Compound & Case & Theory & Remark & Result \\
\hline
wurtzite-type AlN with calcium substituted on 25% and silicon on 25% of the cation sites & 0 GPa, Al24Ca12Si12N48 quasirandom supercell, single configuration & r2SCAN+rVV10 & - & static k value perpendicular to the c-axis at fixed strain 10.49; static dielectric constant along c at fixed strain 12.37 \\
gas-phase reaction AuMe(NH3) → AuMe + NH3 & - & a collision-limit estimate on ωB97M-V//PBE0-D3(BJ) & not checked against measurements & log10 k∞ (s⁻¹), upper bound, 200 °C 3.6; log10 k∞ (s⁻¹), upper bound, 300 °C 5.9; log10 k∞ (s⁻¹), upper bound, 400 °C 7.5 \\
defect complex of an oxygen vacancy and an added nitrogen atom near the a-HfO2/a-InGaZn4O7 heterointerface & within non-crystalline InGaZn4O7, 0.6 Å from interface no. 1 & DFT-r2SCAN & one site in one model; shallow levels aren't counted & equilibrium trap charge state with EF at Ev of a-InGaZn4O7 1 e; q at EF = E_CBM of amorphous InGaZn4O7 -1 e \\
amorphous indium gallium zinc oxide with an atomic ratio of In:Ga:Zn = 10:1:1 & O atom (bonded to 4 In; 2.72 Å from the defect) at an O vacancy holding one H (charge +1; as H on metal; the missing O was bonded to 3 In; nearest metals In at 2.1 Å, In at 2.3 Å, In at 2.4 Å, In at 2.9 Å and Zn at 3.2 Å) & DFT-r2SCAN & not checked against measurements; a learned potential made the glass; without the cell's charged background, about 0.2 eV higher per unit of positive charge; with the core hole its sign may differ & ΔEB(O 1s, initial state) with respect to the pristine-film O average 0.27 eV; O 1s binding energy shift in the initial-state approximation, relative to the same atom without the defect 0.09 eV \\
periclase (MgO) & Re on the Mg site & DD-RSH-CAM & spin-orbit coupling matters here, and is left out; less sure for a partly filled d or f shell; the host's gap may be too wide & (+3/+2) charge transition level above the VBM 2.06 eV; (+3/+2) charge transition level below the CBM 6.46 eV; (+2/+1) charge transition level above the VBM 5.02 eV; (+2/+1) charge transition level below the CBM 3.51 eV; (+1/0) charge transition level above the VBM 6.04 eV; (+1/0) charge transition level below the CBM 2.49 eV \\
amorphous indium gallium zinc oxide with an atomic ratio of In:Ga:Zn = 3:1:1 & In atom (bonded to 5 O; 3.88 Å from the defect) at interstitial H (charge +1; as a hydroxyl; nearest metals Ga at 2.6 Å, In at 2.6 Å, In at 2.6 Å, In at 3.0 Å and Zn at 3.2 Å) & LAK on r2SCAN geometries & such values missed their lab check, which had only other elements; a learned potential made the glass & quadrupole coupling constant C_Q of ¹¹⁵In 146 MHz \\
amorphous indium gallium zinc oxide with an atomic ratio of In:Ga:Zn = 1:3:2 & hydroxyl's O at interstitial H (charge -1; with two electrons trapped on metals) & HSE06 ΔSCF on r2SCAN geometries & a learned potential made the glass; some sites may ionize in a larger cell; some sites include a lasting rearrangement of the glass; most sites are probably less stable than at charge +1 & 1-standard-deviation spread of the O 1s XPS chemical shift over 21 sites 0.47 eV \\
hexagonal wurtzite Al0.67Sc0.33N having Zn on 18.8% of its cation sites and compensating vacancies on 6.25% of its N sites & 0 GPa, Al23Sc16Zn9N45 quasirandom supercell, single configuration & DFT-HSE06 & not checked against measurements & a-axis lattice constant 3.340 Å; lattice constant c 4.977 Å \\